monoclinic Cl<sub>2</sub>GaO<sub>2</sub>Tl [C2/c]
functional: LDA
alloy formation enthalpy from the Pmmn parent compounds TlOCl and GaOCl: 15.59 meV/atom
maximum zone-centre phonon frequency ω<sub>max</sub> of the modelled cell: 673.0 cm-1